{"compound": "Mn₂CuAs₂O₈", "space_group": "P1̄, #2", "system": "(001) surface plane, film thickness 12.3 Å", "method": "DFT-PBEsol", "highest spin magnetic moment among all atomic sites [μB]": 3.941}
{"compound": "Hf₂Zr₄CN₅", "space_group": "Pmmm, #47", "system": "neutral missing Zr atom (site 1 of 3), 48-atom supercell, referenced to the pure elements", "method": "r2SCAN+SOC", "remark": "doubtful", "formation energy [eV]": 3.97}
{"compound": "sodium nickel oxide", "space_group": "P2₁/c, #14", "system": "(010) surface plane, film thickness 7.5 Å", "method": "DFT-HSE06", "average DOS within approximately ±0.2 eV of the Fermi level [states/eV per atom]": 0.239, "spin polarisation in the vicinity of the Fermi level [%]": 100, "highest spin magnetic moment among all atomic sites [μB]": 1.645}
{"compound": "Mo₂CrMn₃", "space_group": "R3̄m, #166", "system": "substitutional vanadium on the Mo site, 1 out of 8", "method": "DFT-PBEsol", "remark": "doubtful: the cells may be in different spin or electronic states, so their differences needn't come from the stated change", "ΔE_sub [eV]": -0.06}
{"compound": "Hf₄Co₇Ge₆", "space_group": "Im3̄m, #229", "system": "substitutional Ni on the Ge site, 1 out of 12", "method": "DFT-r2SCAN", "a [Å]": 7.763, "average distance from the dopant site to its 5 nearest neighbors [Å]": 2.476, "relative change in mean atomic volume [%]": -0.621}
{"compound": "Si₂Te₂I", "space_group": "P1̄, #2", "system": "sheet, 4-layer", "method": "mTASK", "electron affinity [eV]": 2.60}
{"compound": "La₇Bi₃N₂", "space_group": "I4/mmm, #139", "system": "substitutional Fe on the Bi site (9-fold site), 1 out of 6", "method": "DFT-r2SCAN", "a [Å]": 5.064, "unit-cell parameter c [Å]": 26.89, "average distance from the dopant site to its 9 nearest neighbors [Å]": 3.306, "relative change in mean atomic volume [%]": -0.896}
{"compound": "LiZrPdAl", "space_group": "F4̄3m, #216", "system": "substitutional Be on the Li site, 1 out of 8", "method": "DFT-HSE06", "calculated gap between the highest occupied and lowest unoccupied levels [eV]": 0.000}
{"compound": "CaGa₂Al", "space_group": "Pnma, #62", "system": "(001) surface plane, film thickness 11.2 Å", "method": "DFT-HSE06", "calculated band-gap energy [eV]": 0.00}
{"compound": "Ag₄Cu", "space_group": "P4/nmm, #129", "system": "(100) surface plane, film thickness 4.3 Å", "method": "PET-MAD-S 1.6 (machine-learned potential)", "remark": "doubtful: the cell's symmetry or starting geometry may have kept it from a lower structure", "surface formation energy [J/m2]": 1.21}
{"compound": "ZrS2I2", "space_group": "C2/m", "system": "neutral I-on-S antisite (site 1 of 2), 30-atom cell", "method": "DFT-r2SCAN", "total magnetization of the cell [μB]": 1, "highest spin magnetic moment among all atomic sites [μB]": 0.469}
{"compound": "TiTa₂Te₄", "space_group": "C2/m, #12", "method": "PBEsol+SOC", "average DOS within approximately ±0.2 eV of the Fermi level [states/eV per atom]": 0.595, "highest spin magnetic moment among all atomic sites [μB]": 0.670, "maximum absolute local orbital moment [μB]": 0.011}
{"compound": "Rh2Al5", "space_group": "P63/mmc", "method": "HSE12", "average DOS within approximately ±0.4 eV of the Fermi level [states/eV per atom]": 0.098}
{"compound": "Nb₃Cu", "space_group": "P4/nmm, #129", "system": "neutral interstitial O atom, 32-atom supercell, Cu-rich conditions", "method": "vdW-DF2", "remark": "doubtful: it includes the strain energy of another functional's geometry", "formation energy [eV]": -2.43}
{"compound": "C40 chromium disilicide", "space_group": "P6₂22, #180", "system": "substitutional Au on the Si site, 1 out of 18", "method": "r2SCAN+rVV10", "ΔE_sub [eV]": 2.60}
{"compound": "BeP2", "space_group": "P41212", "system": "(001) surface, 17.0 Å film", "method": "DFT-HSE06", "calculated band-gap energy [eV]": 2.07}